Computed values

1. gadolinium- and titanium-doped Pca2_1 Hf<sub>0.5</sub>Zr<sub>0.5</sub>O<sub>2</sub> with the two dopants on 6.25% and 3.12% of the cation sites respectively and 1.56% of the O sites vacant for charge compensation, zero stress, single Zr<sub>15</sub>Hf<sub>14</sub>Gd<sub>2</sub>TiO<sub>63</sub> SQS, single domain, axis 1 ∥ long axis, axis 3 ∥ P (fluorite reference): r2SCAN+rVV10 clamped-ion C33 432 GPa